Within MACE-MPA-0 (machine-learned potential), Ba2CaTaO6 (space group C2/m, No. 12) is found to have a softest optical mode frequency at q = 0 (negative if unstable) of 19.49 cm^-1.
Within r²SCAN, ordered Sn0.5Ge2.5N4 (space group F-43m, No. 216) ((001) biaxial strain, ε = +1.6%) is found to have a softest optical mode frequency at q = 0 (negative if unstable) of 140.0 cm^-1, a directionally averaged lattice thermal conductivity κ_L at 300 K of 26.00 W/m-K, a phonon thermal conductivity κ_ph in the plane normal to c at 300 K of 24.63 W/m-K, a lattice thermal conductivity κ_L along c at 300 K of 28.73 W/m-K and a lattice thermal conductivity (κ_xx + κ_yy + κ_zz)/3 at 300 K with one isotope per element of 27.14 W/m-K.
Within PBEsol, ScGa2 (space group Cmcm, No. 63) is found to have a softest optical mode frequency at q = 0 (negative if unstable) of 58.32 cm^-1.
Within MACE-MPA-0 (machine-learned potential), Hf6Ga2C (space group P4/mmm, No. 123) is found to have a softest optical mode frequency at q = 0 (negative if unstable) of 62.82 cm^-1.
Within r²SCAN, Na2SrGeI6 (space group R3, No. 146) is found to have a softest optical mode frequency at q = 0 (negative if unstable) of 37.22 cm^-1, a mean clamped-ion dielectric constant of 4.138, a n_∞ (orientational average) of 2.034 and a birefringence n_∥ − n_⊥ relative to the optic axis of 0.019.
YHfZr2 (space group Cmmm) was studied in PBEsol, where its softest optical mode frequency at q = 0 (negative if unstable) equals 22.87 cm^-1.
ScY2N3 (space group Immm) was studied in PBEsol, where its softest optical mode frequency at q = 0 (negative if unstable) equals 41.47 cm^-1.
Within r²SCAN, Ni2PdS4 (space group Cmmm, No. 65) is found to have a softest optical mode frequency at q = 0 (negative if unstable) of 85.82 cm^-1.
Within PBEsol, Rb4RuO4 (space group C2/m, No. 12) is found to have a softest optical mode frequency at q = 0 (negative if unstable) of 73.41 cm^-1.
CsIrS2 (space group R3m, No. 160) was studied in PBEsol, where its softest optical mode frequency at q = 0 (negative if unstable) equals 67.58 cm^-1, its mean clamped-ion dielectric constant equals 9.535 and its n_∞ (orientational average) equals 3.088.
Ti5Si (space group R32, No. 155) was studied in HSE12s, where its softest optical mode frequency at q = 0 (negative if unstable) equals 126.7 cm^-1.
CSe (space group Pnma, No. 62) was studied in rVV10, where its softest optical mode frequency at q = 0 (negative if unstable) equals -60.13 cm^-1.
K2NaAgF6 (space group Fm-3m, No. 225) was studied in SevenNet-0 (machine-learned potential), where its softest optical mode frequency at q = 0 (negative if unstable) equals -75.57 cm^-1.
Ca4OS3 (space group Pmn21) was studied in PET-MAD-S 1.6 (machine-learned potential), where its softest optical mode frequency at q = 0 (negative if unstable) equals 51.59 cm^-1.
SrTiNb2O8 (space group C2/m) (on the lattice of SrGeNb2O8) was studied in HSE12s, where its softest optical mode frequency at q = 0 (negative if unstable) equals 58.67 cm^-1.
Within PBEsol, RbNaZnSe2 (space group I-4m2, No. 119) is found to have a softest optical mode frequency at q = 0 (negative if unstable) of 53.12 cm^-1, a mean clamped-ion dielectric constant of 5.456, a directionally averaged lattice thermal conductivity κ_L at 300 K of 0.608 W/m-K, a phonon thermal conductivity κ_ph in the plane normal to c at 300 K of 0.696 W/m-K, a lattice thermal conductivity κ_L along c at 300 K of 0.434 W/m-K and a lattice thermal conductivity (κ_xx + κ_yy + κ_zz)/3 at 300 K with one isotope per element of 0.609 W/m-K.